At the DFT (PBEsol) level, Ag self-diffusion in bulk fcc Ag (remark: the same calculation in r2SCAN missed its lab check) shows a migration barrier of the Ag vacancy of 0.72 eV and a migration barrier of the Ag self-interstitial of 0.09 eV.